Simulation summary

Crystal; System; Functional; Remark; Result
HF attack on a Si(OH)2F-OSi(OH)3 cluster representing SiO2 with Si–O bond rupture in aqueous medium; explicit solvation by 2 further H2O, 1 mol dm⁻³ etchant, by an associative mechanism; r²SCAN-D4/SMD//B3LYP-D4; "this method missed its lab check; the change with temperature is unreliable"; log10 of the reaction rate per bond in 1/s from the Eyring equation at 80 °C with 1 M etchant 6.4
Si–O bond-breaking reaction of SiF3-OSiH3 (SiO2 cluster model) in water with NH2OH as the O-nucleophile; explicit solvation by 3 further H2O, 1 mol dm⁻³ etchant, by an associative mechanism; LC-ωPBE-D3(BJ)/SMD//B3LYP-D4; "this method missed its lab check; the change with temperature is unreliable"; log10 of the reaction rate per bond in 1/s from the Eyring equation at 80 °C with 1 M etchant 6.9
the aqueous cleavage of the Si-O bond of SiF3-OSiH3 (a cluster model of SiO2) by HF2⁻; no further explicit waters, etchant at 1 mol/L, associative path; ωB97M-V/C-PCM//B3LYP-D4; "this method missed its lab check; the change with temperature is unreliable; with so few waters the barrier may be far off"; log10 of the reaction rate per bond in 1/s from the Eyring equation at 80 °C with 1 M etchant 3.5
aqueous Si–N bond cleavage in Si(NH2)(OH)2-NHSiH3 (Si3N4 cluster model) by H2O with the assistance of H3PO4; explicit solvation by 3 further H2O, 1 mol dm⁻³ etchant, by an associative mechanism; r²SCAN-D4/SMD//B3LYP-D4; "this method missed its lab check; the change with temperature is unreliable; another of the molecules may react from a side branch more easily; ωB97M-V's Si-N barriers are far below those from measured etch rates"; "log10 of the reaction rate per bond in 1/s from the Eyring equation at 80 °C with 1 M etchant 7.9; log10 of the reaction rate per bond in 1/s from the Eyring equation at 160 °C with 1 M etchant 8.5"
SiH3-SiH3 + HF reaction in water (Si–Si cleavage, cluster model of Si); explicit solvation by 6 further H2O, 1 mol dm⁻³ etchant, by an associative mechanism; DLPNO-CCSD(T)/CBS//B3LYP-D4 plus ωB97M-V/SMD solvation; "this method missed its lab check; the change with temperature is unreliable"; log10 of the reaction rate per bond in 1/s from the Eyring equation at 80 °C with 1 M etchant -3.6
aqueous-phase rupture of the Ge–N linkage in GeF3-NHGe(OH)3, a molecular model of surface-oxidised germanium nitride, by H2O2 whose O–O bond stays unbroken; explicit solvation by 3 further H2O, 1 mol dm⁻³ etchant, by an associative mechanism; LC-ωPBE-D3(BJ)/SMD//B3LYP-D4; "this method missed its lab check; the change with temperature is unreliable; rough, as its top isn't a saddle"; log10 of the reaction rate per bond in 1/s from the Eyring equation at 80 °C with 1 M etchant 4.8
aqueous-phase scission of the molybdenum–oxygen bond in MoO2(OH)-OMoO2OH (a molecular model for MoO3) by the F⁻ ion; 1 extra explicit water, etchant concentration 1 mol dm⁻³, route on which the metal binds the new group first; PBE0-D3(BJ)/SMD//B3LYP-D4; "this method missed its lab check; the change with temperature is unreliable; the metal has fewer neighbors than in many solids, so may react far more easily than its film; the metal may hold too few waters; with so few waters the barrier may be far off; ωB97M-V's barriers on metals are below measured ones; forms with a further bridge, which can be much lower, were left out"; log10 of the reaction rate per bond in 1/s from the Eyring equation at 80 °C with 1 M etchant 9.2
reaction Si(SiH3)F2-SiH3 + OH⁻ (Si-Si cleavage, aqueous, Si cluster model); explicit solvation by 2 further H2O, 1 mol dm⁻³ etchant, by an associative mechanism; ωB97M-V/C-PCM//B3LYP-D4; "this method missed its lab check; the change with temperature is unreliable"; log10 of the reaction rate per bond in 1/s from the Eyring equation at 80 °C with 1 M etchant 5.6
aqueous-phase scission of the niobium–oxygen bond in NbO(OH)2-ONbO(OH)2 (a molecular model for Nb2O5) by H2O2 (whose oxygen–oxygen bond stays intact); microsolvated by 3 extra waters, 1 mol/L etchant, metal binds the entering ligand first; ωB97M-V/C-PCM//B3LYP-D4; "this method missed its lab check; the change with temperature is unreliable; another path, with a much lower barrier, may be taken instead; rough, as its top isn't a saddle; the metal has fewer neighbors than in many solids, so may react far more easily than its film; the metal may hold too few waters; ωB97M-V's barriers on metals are below measured ones; forms with a further bridge, which can be much lower, were left out"; log10 of the reaction rate per bond in 1/s from the Eyring equation at 80 °C with 1 M etchant 6.2
the aqueous cleavage of the In-N bond of In(NH2)2(NH3)-NHIn(NH2)2(NH3) (a cluster model of InN) by OH⁻; 3 further explicit waters, etchant at 1 mol/L, hydrolysis; LC-ωPBE-D3(BJ)/SMD//B3LYP-D4; "this method missed its lab check; the change with temperature is unreliable; the metal has fewer neighbors than in many solids, so may react far more easily than its film; the metal may hold too few waters; ωB97M-V's barriers on metals are below measured ones; forms with a further bridge, which can be much lower, were left out"; log10 of the reaction rate per bond in 1/s from the Eyring equation at 80 °C with 1 M etchant 6.1
the aqueous oxidation of the Si-Si bond of Si(SiH3)(SnH3)(OH)-SiH3 (a cluster model of SiGeSn) by H2O2; 3 further explicit waters, etchant at 1 mol/L, multistep oxidation; LC-ωPBE-D3(BJ)/SMD//B3LYP-D4; "this method missed its lab check; the change with temperature is unreliable"; log10 of the reaction rate per bond in 1/s from the Eyring equation at 80 °C with 1 M etchant -9.3
aqueous cleavage of the B-O bond of [B(OH)F2-OSiH3]⁻ (a cluster model of borosilicate glass) by HF with H3O⁺; 3 extra explicit water molecules, etchant 1 M with components pre-complexed, dissociative route; PBE0-D3(BJ)/SMD//B3LYP-D4; "this method missed its lab check; the change with temperature is unreliable"; log10 of the Eyring rate constant per bond (s⁻¹) at 80 °C and 1 M preassociated etchant 4.8
Si-H bond oxidation by H2O2 together with NH3 in water, with the Si(OSiH3)(SiH3)2-H cluster representing silicon's native oxide; 3 more explicit waters, c(etchant) = 1 mol/L, etchant preassembled, oxidation in multiple steps; ωB97M-V/C-PCM//B3LYP-D4; "this method missed its lab check; the change with temperature is unreliable; probably too high, as this functional overestimates saddles with a long O-O bond"; log10 of the Eyring rate constant per bond (s⁻¹) at 80 °C and 1 M preassociated etchant -1.1
the aqueous cleavage of the Si-O bond of Si(C6H5)(OH)2-OSiH3 (a cluster model of a low-k film or a silane's monolayer) by OH⁻; 3 further explicit waters, etchant at 1 mol/L, associative path; PBE0-D3(BJ)/SMD//B3LYP-D4; "this method missed its lab check; the change with temperature is unreliable"; log10 of the reaction rate per bond in 1/s from the Eyring equation at 80 °C with 1 M etchant 5.5
reaction in water of the H2F3⁻ anion with the silicon nitride model compound Si(NH2)2(OH)-NH2 to break the Si–N bond; explicit solvation by 3 further H2O, 1 mol dm⁻³ etchant, by an associative mechanism; DLPNO-CCSD(T)/CBS//B3LYP-D4 plus ωB97M-V/SMD solvation; "this method missed its lab check; the change with temperature is unreliable; ωB97M-V's Si-N barriers are far below those from measured etch rates"; log10 of the reaction rate per bond in 1/s from the Eyring equation at 80 °C with 1 M etchant 9.0
acid hydrolysis reaction of SiF3-OGa(OH)2(H2O) with H3O⁺ (aqueous Si–O cleavage, Ga silicate cluster model); explicit solvation by 3 further H2O, 1 mol dm⁻³ etchant, by an associative mechanism; r²SCAN-D4/SMD//B3LYP-D4; "this method missed its lab check; the change with temperature is unreliable; the metal has fewer neighbors than in many solids, so may react far more easily than its film; the metal may hold too few waters; forms with a further bridge, which can be much lower, were left out"; "log10 of the reaction rate per bond in 1/s from the Eyring equation at 80 °C with 1 M etchant 8.0; log10 of the reaction rate per bond in 1/s from the Eyring equation at 160 °C with 1 M etchant 7.9"